Compound	Symmetry	Functional	Result
WMoTeSe3	P-6m2	r²SCAN+rVV10	m* of holes parallel to the (001) plane 0.63 m_e
CuInTeS	Cc	r²SCAN+rVV10	valence-band hole effective mass at an angle of 19° to the reciprocal axis a* 0.79 m_e; hole eff. mass (b direction) 0.80 m_e; hole effective mass m_h* at 19° from [001] 1.0 m_e